Computed values

## isolated neutral Ca–Ga diatomic system, lowest electronic state found, head-on collision, vs. center-of-mass energy
scalar-relativistic MP2 results
remark: not checked against measurements
r_min at 1000 eV: 0.521 Å
r_min at 3000 eV: 0.3529 Å

## isolated neutral Sc–Ni diatomic system, lowest electronic state found, head-on collision, vs. center-of-mass energy
scalar-relativistic PBE0 results
remark: not checked against measurements
r_min at 1000 eV: 0.510 Å
r_min at 3000 eV: 0.3442 Å

## isolated neutral Li–N diatomic system, lowest electronic state found, head-on collision, vs. center-of-mass energy
scalar-relativistic PBE0 results
remark: not checked against measurements
r_min at 1000 eV: 0.1459 Å
r_min at 3000 eV: 0.0683 Å

## isolated neutral Zr–Te diatomic system, lowest electronic state found, head-on collision, vs. center-of-mass energy
scalar-relativistic r2SCAN results
remark: not checked against measurements; r2SCAN's free Zr atom has a configuration that isn't the lowest in CCSD(T)
r_min at 1 eV: 1.991 Å
r_min at 3 eV: 1.925 Å
r_min at 10 eV: 1.772 Å
r_min at 30 eV: 1.545 Å
r_min at 100 eV: 1.239 Å

## isolated neutral N–P diatomic system, lowest electronic state found, head-on collision, vs. center-of-mass energy
scalar-relativistic Hartree-Fock results
remark: not checked against measurements
r_min at 1 eV: 1.235 Å
r_min at 3 eV: 1.190 Å
r_min at 10 eV: 1.086 Å
r_min at 30 eV: 0.944 Å
r_min at 100 eV: 0.729 Å
r_min at 300 eV: 0.4954 Å

## an isolated pair of neutral O and Xe atoms, lowest electronic state found, head-on collision, by centre-of-mass energy
scalar-relativistic r2SCAN results
remark: not checked against measurements
r_min at 1 eV: 1.681 Å
r_min at 3 eV: 1.545 Å
r_min at 10 eV: 1.360 Å
r_min at 30 eV: 1.168 Å
r_min at 100 eV: 0.936 Å
r_min at 300 eV: 0.701 Å

## isolated neutral Cr–Pt diatomic system, lowest electronic state found, head-on collision, vs. center-of-mass energy
scalar-relativistic ωB97M-V results
remark: not checked against measurements
r_min at 300 eV: 0.858 Å
r_min at 1000 eV: 0.643 Å
r_min at 3000 eV: 0.4632 Å

## an isolated pair of neutral Ir atoms, lowest electronic state found, head-on collision, by centre-of-mass energy
scalar-relativistic LDA results
remark: not checked against measurements
r_min at 1000 eV: 0.774 Å
r_min at 3000 eV: 0.587 Å

## isolated neutral Ru–Os diatomic system, lowest electronic state found, head-on collision, vs. center-of-mass energy
scalar-relativistic Hartree-Fock results
remark: not checked against measurements
r_min at 300 eV: 0.953 Å
r_min at 1000 eV: 0.726 Å
r_min at 3000 eV: 0.533 Å

## isolated neutral Li–Xe diatomic system, lowest electronic state found, head-on collision, vs. center-of-mass energy
scalar-relativistic r2SCAN results
remark: not checked against measurements
r_min at 1000 eV: 0.3426 Å
r_min at 3000 eV: 0.2079 Å

## isolated neutral Zn–Bi diatomic system, lowest electronic state found, head-on collision, vs. center-of-mass energy
scalar-relativistic PBE0 results
remark: not checked against measurements
r_min at 300 eV: 0.925 Å
r_min at 1000 eV: 0.682 Å
r_min at 3000 eV: 0.502 Å

## an isolated pair of neutral As and Ba atoms, lowest electronic state found, head-on collision, by centre-of-mass energy
scalar-relativistic ωB97M-V results
remark: not checked against measurements
r_min at 1 eV: 2.123 Å
r_min at 3 eV: 2.000 Å
r_min at 10 eV: 1.775 Å
r_min at 30 eV: 1.513 Å
r_min at 100 eV: 1.203 Å
r_min at 300 eV: 0.926 Å

## isolated neutral Cr–Cs diatomic system, lowest electronic state found, head-on collision, vs. center-of-mass energy
scalar-relativistic MP2 results
remark: not checked against measurements; less sure, as one determinant describes the pair poorly
r_min at 1 eV: 2.400 Å
r_min at 3 eV: 2.081 Å
r_min at 30 eV: 1.432 Å
r_min at 300 eV: 0.872 Å

## isolated neutral Sc–Xe diatomic system, lowest electronic state found, head-on collision, vs. center-of-mass energy
scalar-relativistic LDA results
remark: not checked against measurements
r_min at 1 eV: 2.371 Å
r_min at 3 eV: 2.118 Å
r_min at 10 eV: 1.810 Å
r_min at 30 eV: 1.505 Å
r_min at 100 eV: 1.164 Å
r_min at 300 eV: 0.876 Å

## an isolated pair of neutral Li and Hf atoms, lowest electronic state found, head-on collision, by centre-of-mass energy
scalar-relativistic CCSD(T) results
remark: not checked against measurements; lacks spin-orbit coupling, which matters here
r_min at 1 eV: 1.922 Å
r_min at 3 eV: 1.608 Å
r_min at 10 eV: 1.275 Å
r_min at 30 eV: 1.012 Å
r_min at 100 eV: 0.741 Å

## isolated neutral Li–S diatomic system, lowest electronic state found, head-on collision, vs. center-of-mass energy
scalar-relativistic CCSD(T) results
remark: not checked against measurements; less sure, as one determinant describes the pair poorly
r_min at 1000 eV: 0.2217 Å

## an isolated pair of neutral Mn and Rh atoms, lowest electronic state found, head-on collision, by centre-of-mass energy
scalar-relativistic r2SCAN results
remark: not checked against measurements
r_min at 1000 eV: 0.599 Å
r_min at 3000 eV: 0.4199 Å

## isolated neutral He–I diatomic system, lowest electronic state found, head-on collision, vs. center-of-mass energy
scalar-relativistic PBE0 results
remark: not checked against measurements
r_min at 1000 eV: 0.2899 Å
r_min at 3000 eV: 0.1662 Å

## isolated neutral Al–Rh diatomic system, lowest electronic state found, head-on collision, vs. center-of-mass energy
scalar-relativistic ωB97M-V results
remark: not checked against measurements
r_min at 1 eV: 1.632 Å
r_min at 3 eV: 1.562 Å
r_min at 10 eV: 1.418 Å
r_min at 30 eV: 1.228 Å
r_min at 100 eV: 0.988 Å
r_min at 300 eV: 0.751 Å

## isolated neutral Na–Lu diatomic system, lowest electronic state found, head-on collision, vs. center-of-mass energy
scalar-relativistic LDA results
remark: not checked against measurements
r_min at 1 eV: 2.259 Å
r_min at 3 eV: 1.921 Å
r_min at 10 eV: 1.566 Å
r_min at 30 eV: 1.273 Å
r_min at 100 eV: 0.969 Å
r_min at 300 eV: 0.729 Å

## isolated neutral Cl–Pd diatomic system, lowest electronic state found, head-on collision, vs. center-of-mass energy
scalar-relativistic ωB97M-V results
remark: not checked against measurements
r_min at 1000 eV: 0.561 Å
r_min at 3000 eV: 0.3837 Å

## isolated neutral Ti–Rh diatomic system, lowest electronic state found, head-on collision, vs. center-of-mass energy
scalar-relativistic ωB97M-V results
remark: not checked against measurements
r_min at 1 eV: 1.553 Å
r_min at 3 eV: 1.502 Å
r_min at 10 eV: 1.386 Å
r_min at 30 eV: 1.223 Å
r_min at 100 eV: 1.004 Å
r_min at 300 eV: 0.799 Å

## isolated neutral C–Mn diatomic system, lowest electronic state found, head-on collision, vs. center-of-mass energy
scalar-relativistic MP2 results
remark: not checked against measurements
r_min at 1 eV: 1.218 Å
r_min at 30 eV: 0.885 Å
r_min at 100 eV: 0.697 Å
r_min at 300 eV: 0.520 Å
r_min at 1000 eV: 0.3325 Å
r_min at 3000 eV: 0.2054 Å

## isolated neutral Cs–Ta diatomic system, lowest electronic state found, head-on collision, vs. center-of-mass energy
scalar-relativistic CCSD(T) results
remark: not checked against measurements
r_min at 300 eV: 1.016 Å